formula & method & remark & ΔE_rxn (species adsorbed separately) [eV] \\
\hline
the reaction CH2CC* → CHCC* + H* on Mo(111) & optB88-vdW//rev-vdW-DF2 & not checked against measurements & 0.02 \\
surface reaction cyclo[CH2CHCHCHCHCH](ads) → C6H6(ads) + H(ads) on Ru(10-15) & rev-vdW-DF2 & not checked against measurements & -0.55 \\